Calculated properties

At the PET-OMAD-S (machine-learned potential) level, monoclinic RbKH4N2 [Pm] (+0.75% [100] uniaxial strain) shows a mean atomic volume of 13.9 Å³ per atom.